{"formula": "CmB3O6", "sg": "C2/c", "xc": "r²SCAN shifted to the HSE06 gap", "energy at which direct absorption first reaches 1 per micrometre [eV]": 7.07, "calculated blueshift of the absorption onset from the bandgap [eV]": 0.19, "energy at which direct absorption first reaches 10 per micrometre [eV]": 8.42, "direct absorption coefficient at 589 nm [per μm]": 0.00, "theoretical maximum power conversion efficiency of a 0.5 μm thick solar cell from direct absorption [%]": 0.0}
{"formula": "tetragonal AgCuF3 (silver copper fluoride)", "sg": "No. 123", "xc": "r²SCAN+U", "V/N [Å^3/atom]": 12.6}
{"formula": "orthorhombic intermetallic Sr2Pt3Al5", "sg": "No. 36", "xc": "r2SCAN", "electronic density of states at the Fermi level N(EF) [per eV per atom]": 0.46}
{"formula": "monoclinic CmIrO4", "sg": "No. 14", "xc": "r2SCAN", "dNN(Ir–O) [angstrom]": 1.93, "nearest-neighbour distance d(Cm–O) [angstrom]": 2.25}
{"formula": "orthorhombic intermetallic V2WPd", "sg": "No. 65", "xc": "r2SCAN", "largest on-site spin moment (sphere-integrated) [μB]": 1.01}
{"formula": "monoclinic CrTiVSe4 (chromium titanium vanadium selenide)", "sg": "No. 8", "xc": "r²SCAN shifted to the HSE06 gap", "refractive index n (λ → ∞)": 3.57, "optical permittivity ε_opt": 12.7, "RI at 589 nm": 3.59, "optical anisotropy Δn in the long-wavelength limit": 0.221, "birefringence at a wavelength of 589 nm": 1.948, "energy at which direct absorption first reaches 1 per micrometre [eV]": 1.38}
{"formula": "tetragonal intermetallic PdPt3Zn4", "sg": "No. 139", "xc": "r2SCAN", "volume-specific absorption cross-section σ_abs/V of a small sphere in H₂O (400–700 nm) [μm²/μm³]": 21, "volume-specific absorption cross-section σ_abs/V of a small sphere in H₂O (700–1350 nm) [μm²/μm³]": 5.6}
{"formula": "MnSn3S6", "sg": "P21/m", "xc": "HSE06", "calculated min. direct gap [eV]": 1.27, "calculated E_gap with SO coupling [eV]": 1.21}
{"formula": "tetragonal N4O2Sr3Ta2", "sg": "No. 139", "xc": "r2SCAN", "Ta 5d orbital occupancy per atom": 2.7, "occupied Ta 5d band centre relative to EF [eV]": -4.69, "O 2p orbital occupancy per atom": 5.1, "occupied O 2p band centre relative to EF [eV]": -5.54, "N 2p orbital occupancy per atom": 4.4, "occupied N 2p band centre relative to EF [eV]": -3.12}
{"formula": "triclinic C4H8AsOPS2", "sg": "No. 2", "xc": "r²SCAN+rVV10 shifted to the HSE06 gap", "energy at which direct absorption first reaches 1 per micrometre [eV]": 4.29, "calculated blueshift of the absorption onset from the bandgap [eV]": 0.12, "energy at which direct absorption first reaches 10 per micrometre [eV]": 4.62, "direct absorption coefficient at 589 nm [per μm]": 0.00, "theoretical maximum power conversion efficiency of a 0.5 μm thick solar cell from direct absorption [%]": 0.0}
{"formula": "tetragonal intermetallic MnAl", "sg": "No. 129", "xc": "r2SCAN", "perceptual lightness L*": 78, "redness (a*)": 3, "yellowness (b*)": 4, "colour coordinate C* (CIELAB)": 5}
{"formula": "orthorhombic ScCoSi3 (scandium cobalt silicide)", "sg": "No. 65", "xc": "r2SCAN", "average imaginary part of the interband relative permittivity (800–2500 nm)": 20}